First-principles data

In2GaAlP4 (I-4), neutral In vacancy (site 1 of 2), 32-atom cell, from the pure elements by MACE-MPA-0+D3(BJ) (machine-learned potential) -> ΔE_f 2.9 eV
Sn2Au4K (I4/mcm), neutral vacant Sn site (VSn), 28-atom cell, from the pure elements by PET-MAD-S 1.6 (machine-learned potential) -> ΔE_f 1.3 eV
ScAlO3 (R-3), neutral Sc vacancy, 40-atom cell, from the pure elements by DFT-PBEsol (remark: doubtful: it includes the strain energy of another functional's geometry) -> ΔE_f 12.8 eV
Ga4Se3S (P3m1), neutral Cu interstitial, 32-atom cell, from the pure elements by MACE-MPA-0+D3(BJ) (machine-learned potential) -> ΔE_f 0.9 eV